Calculated properties

With r2SCAN+U, we obtain for Rb<sub>4</sub>Ni<sub>3</sub>F<sub>10</sub> (No. 139) a volume of 14.7 Å³ per atom.

With DFT (r2SCAN), we obtain for Cu<sub>3</sub>In (No. 194) a volume of 13.8 Å³ per atom.

Calculations on Zn3MnFe8O16 (P-4m2) with r2SCAN+U yield a volume of 10.8 Å³ per atom.

With DFT (r2SCAN), we obtain for Ta<sub>2</sub>InB (No. 194) a volume of 16.2 Å³ per atom.

With DFT (r2SCAN), we obtain for YPdAs (No. 194) a volume of 20.1 Å³ per atom.

With r2SCAN+U, we obtain for LiCoPdF<sub>6</sub> (No. 102) a volume of 11.4 Å³ per atom.

With DFT (r2SCAN), we obtain for ZrTiTe (No. 62) a volume of 20.3 Å³ per atom.

With DFT (r2SCAN), we obtain for CaLa<sub>5</sub>Zn<sub>6</sub> (No. 65) a volume of 26.2 Å³ per atom.

Calculations on Cs2Gd4Cu4S9 (C2/m) with DFT (r2SCAN) yield a volume of 23.1 Å³ per atom.

Calculations on LaIrPd<sub>2</sub>Al<sub>4</sub> (No. 166) with DFT (r2SCAN) yield a volume of 18.1 Å³ per atom.

With DFT (r2SCAN), we obtain for BaPt<sub>4</sub>In<sub>6</sub> (No. 187) a volume of 21.5 Å³ per atom.

With DFT (r2SCAN), we obtain for MgTiCu<sub>4</sub>Al<sub>2</sub> (No. 123) a volume of 13.6 Å³ per atom.